First-principles data

Q: What does DFT (r2SCAN) give for an O atom (bonded to 1 In and 3 Zn; 3.48 Å from the defect) at an O vacancy holding one H (charge -1; as H on metal; the missing O was bonded to 1 Ga and 2 Zn; nearest metals Zn at 1.9 Å, Ga at 2.0 Å, Zn at 2.1 Å, Ga at 2.6 Å and Zn at 2.9 Å) in amorphous InGaZnO4 (remark: not checked against measurements; a learned potential made the glass; metals trap two of the electrons, and in HSE06 such forms are almost never as stable as charge +1; includes a lasting rearrangement of the glass; without the cell's charged background, about 0.2 eV higher per unit of positive charge; with the core hole its sign may differ)?
A: The initial-state O 1s core-level shift (CLS) from the mean O binding energy in the defect-free film is 0.42 eV and the O 1s binding energy shift without final-state effects, relative to the same atom in the absence of the defect is 0.21 eV.